DFT results

1. clean a-Al2O3 slab, surface Al atom (bonded to 5 O; 2.4 Å below the adsorbate-free surface's top heavy atom) beside intact adsorbed MeOH, adsorbate coverage of 0.90 per nm²: r2SCAN on r2SCAN+rVV10 geometries (remark: one small patch, and a learned potential made the glass; at best metastable, as a reacted form is lower) Bader charge of Al (ground state) 2.50 e, Bader charge of Al (with the core hole, counting its charge) 2.96 e
2. wurtzite AlN (space group P6_3mc, No. 186), complex of Y replacing Al and O replacing N, charge -1, atom: Al with 1 O at 1.76 Å and 3 N at 1.86 to 1.91 Å, 1.8 Å from the defect: r2SCAN Bader charge of Al (ground state) 2.39 e, change in the Bader charge of Al (from the perfect crystal) -0.01 e